First-principles data

ScInN2 in P-4m2 was studied in r²SCAN, where its crystallographic density D_x equals 5.200 g/cm^3, its average nearest-neighbour interatomic distance equals 2.118 Å, its mean interatomic distance between indium and its 4 nearest neighbouring atoms equals 2.172 Å and its mean interatomic distance between scandium and its 4 nearest neighbouring atoms equals 2.101 Å.
Rh2Ni3 in I4/mmm was studied in r²SCAN+rVV10, where its net magnetic moment μ equals 0.9 μB per atom.